{"formula": "mercury(II) telluride", "sg": "P3221", "case": "interstitial Te (Te_i), growth conditions most conducive to defect formation", "xc": "r2SCAN+rVV10 with HSE06 band edges", "formation energy in the +2 charge state with the Fermi level at the valence band maximum [eV]": 0.90, "formation energy in the +1 charge state with the Fermi level at the valence band maximum [eV]": 1.51, "formation energy in the 0 charge state with the Fermi level at the valence band maximum [eV]": 1.52, "formation energy in the -2 charge state with the Fermi level at the valence band maximum [eV]": 3.54}
{"formula": "ordered In0.25Al0.75N", "sg": "Cm", "case": "N vacancy (V_N), Wyckoff 2a, (x, y, z) = (0.42, 0, 0.73), μi fixed by the compound's decomposition products", "xc": "r2SCAN with HSE06 band edges", "remark": "further charges may be stable", "formation energy in the +3 charge state with the Fermi level at the valence band maximum [eV]": -0.16, "formation energy in the +2 charge state with the Fermi level at the valence band maximum [eV]": -0.45, "formation energy in the +1 charge state with the Fermi level at the valence band maximum [eV]": -0.32, "formation energy in the 0 charge state with the Fermi level at the valence band maximum [eV]": 3.14}